Computed values

[PBE0-D3(BJ) on r2SCAN+rVV10 geometries] amorphous SiBCN with 8 at.% H (Si28B24N54C8H10 model), reaction Si-C + HF → Si-F + H-C of one molecule with one Si-C bond, mean over 3 typical bonds (remark: the same calculation in r2SCAN+rVV10 missed its lab check on reaction energies; the glass is a bond-switching model; this glass's gap and easiest reactions may be those of defects; many such bonds gave no path): reaction energy relative to the gas-phase molecule and the pristine glass (negative = exothermic) = -0.09 eV
[ωB97M-V//ωB97X-D3(BJ)] removal of one neutral bromine atom from gaseous NbBr2⁻ to leave NbBr⁻ (remark: not checked against measurements; a ground state's spin is unsure): E_diss at 0 K = 4.77 eV
[rev-vdW-DF2] Ru(CH2CHCH2)(cod) adsorbed on Ru(0001), cod: 1,5-cyclooctadiene: net Bader charge of the adsorbate = -0.38 e, ΔΦ_ads at an area of 1.59 nm² per adsorbate = -1.04 eV, maximum harmonic vibrational wavenumber of the adsorbate = 3020 cm-1
[ωB97M-V/C-PCM//B3LYP-D4] Si-O bond-breaking step in the wet etch of Si(OH)3-OAl(OH)2(H2O) (cluster model of Al silicate) by aqueous F⁻, 3 further explicit waters, etchant at 1 mol/L, an alternative to the lowest path found, associative path (remark: this method missed its lab check; the metal has fewer neighbors than in many solids, so may react far more easily than its film; the metal may hold too few waters; forms with a further bridge, which can be much lower, were left out): Gibbs free energy barrier at 25 °C (largest rise from the reactants or any preceding minimum) = 67.5 kJ mol⁻¹